Task: estimate the r²SCAN result for a Zn atom (neighbours O at 1.93, 2.18 and 2.36 Å; H at 1.53 Å; nearest metal Zn at 2.83 Å; 1.53 Å from the defect) at an O vacancy holding two H (charge 0; as two H on metals; the missing O was bonded to 1 Ga and 3 Zn; nearest metals Ga at 1.8 Å, Zn at 2.1 Å, Zn at 2.2 Å, Zn at 3.1 Å and Zn at 3.2 Å) in amorphous Ga-Zn oxide (Ga:Zn = 1:2) (remark: such values missed their lab check; a learned potential made the glass; includes a lasting rearrangement of the glass).
Answer: C_Q(⁶⁷Zn) -52.5 MHz and η (EFG) 0.79

Task: estimate the HSE06 ΔSCF on r²SCAN+rVV10 geometries result for a surface O atom (bonded to H and Al, and to Si of the adsorbate; donating an H bond to O; 0.1 Å below the adsorbate-free surface's top heavy atom) beside reacted SiMe3Cl (split into C3H9Si (on O) and Cl (on Al)) on hydroxylated α-Al2O3(0001), with 5.1 terminal OH and 5.1 bridging OH per nm² (coverage 0.73 per nm²) (remark: its lab check passed, but had no case like this; other products may be lower).
Answer: BE(O 1s) relative to E_vac of the surface prior to adsorption (single-line experimental calibration) 539.34 eV and O 1s binding energy shift relative to the substrate peak 2.85 eV

Task: estimate the GGA-PBEsol result for the band of the antisymmetric In-O stretch of OH bonded to In (one mode per cell) at the reacting site before the step In-O-H* + HfCl4 → In-O-HfCl3* + HCl (earlier: InMe3 binds at O-H and loses Me as CH4, then H2O replaces the grafted group's Me with OH, releasing CH4 (twice)) on (101) surface of α-cristobalite SiO2 with 4.9 Q³ silanols/nm² (A_cell = 1.6 nm²).
Answer: mean length of the bonds involved in the stretch 2.016 Å

Q: What does BEEF-vdW on rev-vdW-DF2 geometries give for an ordered monolayer of the carboxylic acid C8H8O2 (R-COOH → RCOO* + ½ H2, R = benzyl) on bare NiAl(110) (remark: this kind of calculation missed its lab check)?
A: The packing density with the lower energy per molecule (3.46 vs. 4.33) is 3.46 molecules/nm².